DFT results

1. W substituting for In near the a-HfO2/a-In3GaZn2O8 interface, 1.3 Å into the a-In3GaZn2O8 from interface 1: r²SCAN (remark: one site in one model; one charge is only metastable; the glass itself may hold the carrier; includes a wider rearrangement of the stack; the same calculation in HSE06 missed its lab check) +3/+2 trap level above the valence band edge of amorphous In3GaZn2O8 2.17 eV, +3/+1 trap level above the valence band edge of amorphous In3GaZn2O8 1.52 eV
2. V_O defect in the interface region of a-Al2O3 on a-In3GaZn2O8, 0.4 Å into the a-In3GaZn2O8 from interface 1: r²SCAN (remark: one site in one model; one charge is only metastable; a lower structure may be missing; the same calculation in HSE06 missed its lab check) +2/+1 trap level above the valence band edge of amorphous In3GaZn2O8 2.89 eV